First-principles data

Compound, Symmetry, Method, Remark, Result
PNH3Br3, C2/m, r²SCAN+D4, -, ΔEf -0.36 eV per atom
CrK2O4, P-3m1, DFT (r2SCAN), the crystal is unstable, energy cost of O2 loss 4.58 eV per molecule